Calculated properties

Q: What does rev-vdW-DF2 give for the reaction Ru(CH3)Cp(CO)2* → Ru(CH3)Cp(CO)* + CO* on Ru(0001) precovered with 1.9 (Cp) per nm² (periodic surface cell of 1.59 square nanometres) (remark: this method missed its lab check on clean surfaces' barriers)?
A: The forward activation barrier from the adsorbed reactant is 0.30 eV and the transition-state energy referenced to the vapour-phase reactant is -2.56 eV.

Task: estimate the RPBE//rev-vdW-DF2 result for the reaction Ir(C2H4)2(Cp)* → Ir(cyclo[CCHCHCHCH])(C2H4)2* + H* on Ir(111) precovered with 1.9 (Cp) per nm² (periodic surface cell of 1.61 square nanometres) (remark: the layer has a lower arrangement that the search missed; the barrier may be too high, as the path starts above the reactants' lowest state; the reactant is unbound in this method, so this means little).
Answer: forward activation barrier from the adsorbed reactant 0.72 eV

Q: What does r2SCAN+rVV10//rev-vdW-DF2 give for AlH3(ads) → AlH2(ads) + H(ads) on Al-terminated NiAl(100) (remark: the same calculation in rev-vdW-DF2 missed its lab check)?
A: The forward activation barrier from the adsorbed reactant is 0.50 eV and the transition-state energy referenced to the vapour-phase reactant is -2.74 eV.

Q: What does rev-vdW-DF2 give for the reaction Co(iPr-amd)2* → Co(iPr-amd)* + iPr-amd* on Co/Si-terminated CoSi(100) precovered with 14.1 Si per nm² (1.56 nm² cell, iPr-amd: N,N'-diisopropylacetamidinate) (remark: this method missed its lab check on clean surfaces' barriers; the barrier may be far too high, as the path may not begin at the reactant's lowest pose; the path may rise further; only an estimate, as no saddle converged)?
A: The forward activation barrier from the adsorbed reactant is 0.60 eV and the transition-state energy referenced to the vapour-phase reactant is -1.66 eV.

Q: What does r2SCAN+rVV10//rev-vdW-DF2 give for the surface reaction Nb(CH3)* ⟶ Nb* + CH3* over Si-terminated NbSi2 (10-12) bearing 9.8 Si per nm² of precoverage (periodic surface cell of 1.53 square nanometres) (remark: the same calculation in rev-vdW-DF2 missed its lab check on clean surfaces' barriers; the surface itself rearranges)?
A: The forward activation barrier from the adsorbed reactant is 0.58 eV and the E_a,rev (from separately adsorbed products) is 1.51 eV.

Task: estimate the rev-vdW-DF2 result for the reaction cyclo[C(CHCH2)CHCHCHCH]* → cyclo[C(CCH2)CHCHCHCH]* + H* on Ru/Si-terminated CsCl-type RuSi(110) precovered with 14.4 Si per nm² (periodic surface cell of 0.97 square nanometres) (remark: this method missed its lab check on clean surfaces' barriers; the surface itself rearranges; the layer rearranges into a higher form than its reference, and a lower one may exist; the barrier may be too high, as the path starts above the reactants' lowest state).
Answer: forward activation barrier from the adsorbed reactant 1.65 eV

Q: What does RPBE//rev-vdW-DF2 give for the reaction Ni(tmeda)Cl2* → NiCl2* + tmeda* on Ni/Si-terminated NiSi(111) precovered with 7.8 Ni per nm² (1.54 nm² cell, tmeda: tetramethylethylenediamine) (remark: an adsorbed state may be short-lived; it may split as it lands; the path may rise further; only an estimate, as no saddle converged; may be bound too weakly, as this method favours another spin)?
A: The forward activation barrier from the adsorbed reactant is 0.43 eV.

Q: What does optB88-vdW//rev-vdW-DF2 give for AlH* → Al* + H* on RuAl(110) (Al/Ru termination) (remark: the same calculation in rev-vdW-DF2 missed its lab check)?
A: The forward activation barrier from the adsorbed reactant is 0.03 eV.

Task: estimate the rev-vdW-DF2 result for the dissociation of adsorbed Al(CH3)F2 into adsorbed AlF2 and CH3 on the Al-terminated Ni2Al3(10-11) surface (remark: this method missed its lab check).
Answer: forward activation barrier from the adsorbed reactant 0.87 eV and transition-state energy referenced to the vapour-phase reactant -1.46 eV

Task: estimate the optB88-vdW//rev-vdW-DF2 result for the decomposition of surface-bound SiHCl3 to surface-bound SiHCl2 and Cl on Si-terminated IrSi(011) (b < a < c) bearing an F precoverage of 5.1 per nm² (periodic surface cell of 1.57 square nanometres) (remark: the same calculation in rev-vdW-DF2 missed its lab check on clean surfaces' barriers; the saddle has no imaginary mode on a rigid slab; the saddle is mainly another motion than the bond's breaking).
Answer: forward activation barrier from the adsorbed reactant 1.05 eV, E_a,rev (from separately adsorbed products) 1.58 eV and transition-state energy referenced to the vapour-phase reactant 0.45 eV

Q: What does r2SCAN+rVV10//rev-vdW-DF2 give for the reaction SiH3CH2CHCH2* → SiH2CH2CHCH2* + H* on Co/Si-terminated CoSi2(110) (remark: the same calculation in rev-vdW-DF2 missed its lab check; it probably has a faster way to split; the saddle is mainly another motion than the bond's breaking)?
A: The forward activation barrier from the adsorbed reactant is 0.55 eV and the transition-state energy referenced to the vapour-phase reactant is -0.98 eV.

Q: What does RPBE//rev-vdW-DF2 give for the reaction Mo(NH3)(PF3)3* → Mo(PF3)3* + NH3* on Mo/N-terminated β-Mo2N(001)?
A: The forward activation barrier from the adsorbed reactant is 0.03 eV.

Q: What does rev-vdW-DF2 give for the reaction cyclo[CH(CH3)CH2CH2CH2CH2]* → cyclo[C(CH3)CH2CH2CH2CH2]* + H* on Al-terminated D023-ZrAl3(110) (remark: this method missed its lab check)?
A: The forward activation barrier from the adsorbed reactant is 1.39 eV and the transition-state energy referenced to the vapour-phase reactant is 0.90 eV.

Task: estimate the optB88-vdW//rev-vdW-DF2 result for the bond scission of adsorbed CH3CH2I that gives C2H5* and I* on platinum (111) (remark: the same calculation in rev-vdW-DF2 missed its lab check; further bonds break past the saddle).
Answer: forward activation barrier from the adsorbed reactant 0.29 eV and transition-state energy referenced to the vapour-phase reactant -0.90 eV

Task: estimate the RPBE//rev-vdW-DF2 result for the reaction Hf(HN(CH3)2)Cp(NH)* → HfCp(NH)* + HN(CH3)2* on Hf/N-terminated HfN(100).
Answer: forward activation barrier from the adsorbed reactant 0.23 eV

Q: What does RPBE//rev-vdW-DF2 give for the decomposition of surface-bound MoF5 to surface-bound MoF4 and F on Mo(110) with 10.7 coadsorbed CO per nm² (periodic surface cell of 1.12 square nanometres) (remark: the reactant is unbound in this method, so this means little)?
A: The forward activation barrier from the adsorbed reactant is 0.10 eV.

Q: What does optB88-vdW//rev-vdW-DF2 give for the reaction Si3H8* → SiH3SiH2* + SiH3* on Ni-terminated δ-Ni2Si(100) (axes b < a < c) precovered with 5.7 CO per nm² (periodic surface cell of 1.05 square nanometres) (remark: the same calculation in rev-vdW-DF2 missed its lab check on clean surfaces' barriers; the layer rearranges into a higher form than its reference, and a lower one may exist; it may split as it lands; the barrier may be too high, as the path starts above the reactants' lowest state)?
A: The forward activation barrier from the adsorbed reactant is 1.00 eV.

Task: estimate the optB88-vdW//rev-vdW-DF2 result for the elementary step cyclo[C(CH3)(SiCl2)CHCHCHCH]* → MeCp* + SiCl2* on ScSi(010) with mixed Sc/Si termination (cell axes ordered c < a < b) (remark: the same calculation in rev-vdW-DF2 missed its lab check; the path may rise further; the barrier may be far too high, as the path may not begin at the reactant's lowest pose; only an estimate, as no saddle converged; further bonds break past the saddle).
Answer: forward activation barrier from the adsorbed reactant 0.27 eV

Q: What does optB88-vdW//rev-vdW-DF2 give for the reaction WOF3* → WOF2* + F* on Si-terminated tetragonal WSi2(112) precovered with 12.9 O per nm² (1.24 nm² cell) (remark: the same calculation in rev-vdW-DF2 missed its lab check on clean surfaces' barriers; the surface itself rearranges; the layer rearranges into a higher form than its reference, and a lower one may exist; may include a further rebuilding of the surface; a reactant or product has no intact minimum; further bonds break past the saddle)?
A: The forward activation barrier from the adsorbed reactant is 0.02 eV.

Q: What does RPBE//rev-vdW-DF2 give for the reaction Rh(CH3C(O)CHC(CH2)O)(cod)* → Rh(cod)* + CH3C(O)CHC(CH2)O* on Rh(100) (cod: 1,5-cyclooctadiene) (remark: a bond is so stretched that an adsorbate may be little more than its pieces; the saddle has no imaginary mode on a rigid slab; the barrier may be too low, as DFT didn't follow the whole path)?
A: The forward activation barrier from the adsorbed reactant is 0.48 eV.

Q: What does rev-vdW-DF2 give for the reaction Cu(P(CH3)3)(Cp)* → Cu(Cp)* + P(CH3)3* on Al-terminated θ-CuAl2(001) precovered with 3.3 (Cp) per nm² (periodic surface cell of 1.83 square nanometres) (remark: this method missed its lab check on clean surfaces' barriers; the barrier may be far too high, as the path may not begin at the reactant's lowest pose; the layer rearranges into a higher form than its reference, and a lower one may exist; the search may have missed a lower arrangement of the layer)?
A: The forward activation barrier from the adsorbed reactant is 1.30 eV and the transition-state energy referenced to the vapour-phase reactant is 0.59 eV.

Task: estimate the RPBE//rev-vdW-DF2 result for the reaction CCOH* → CCO* + H* on Al/Cu-terminated η2-CuAl(001) (axes b < c < a).
Answer: forward activation barrier from the adsorbed reactant 0.78 eV

Q: What does rev-vdW-DF2 give for the reaction Si(CH3)(N(C(CH3)(NCH(CH3)2))(CH(CH3)2))* → SiN(C(CH3)(NCH(CH3)2))(CH(CH3)2)* + CH3* on Co(0001) (remark: this method missed its lab check)?
A: The forward activation barrier from the adsorbed reactant is 1.60 eV.

Q: What does optB88-vdW//rev-vdW-DF2 give for the formation of N(CH3)2* and SiH3* from SiH3N(CH3)2* on the Si-terminated (10-12) face of TaSi2 precoated with silicon at 11.8 at./nm² (periodic surface cell of 1.53 square nanometres) (remark: the same calculation in rev-vdW-DF2 missed its lab check on clean surfaces' barriers)?
A: The forward activation barrier from the adsorbed reactant is 0.54 eV, the E_a,rev (from separately adsorbed products) is 1.20 eV and the transition-state energy referenced to the vapour-phase reactant is -0.55 eV.

Task: estimate the rev-vdW-DF2 result for the reaction SiH2Cl2* → SiH2Cl* + Cl* on Si-terminated Mo3Si(110) precovered with 8.9 Cl per nm² (periodic surface cell of 1.35 square nanometres) (remark: this method missed its lab check on clean surfaces' barriers; it may split as it lands; the layer rearranges into a higher form than its reference, and a lower one may exist; DFT didn't follow the whole path).
Answer: forward activation barrier from the adsorbed reactant 2.96 eV

Task: estimate the RPBE//rev-vdW-DF2 result for MoCl5* → MoCl4* + Cl* on the Si-terminated tetragonal MoSi2(112) surface with 6.5 CH3/nm² preadsorbed (periodic surface cell of 1.24 square nanometres) (remark: the surface itself rearranges; includes a transfer of charge that depends on the cell, and is probably overstated; it may split as it lands; the layer has a lower arrangement that the search missed; may include a further rebuilding of the surface).
Answer: forward activation barrier from the adsorbed reactant 0.73 eV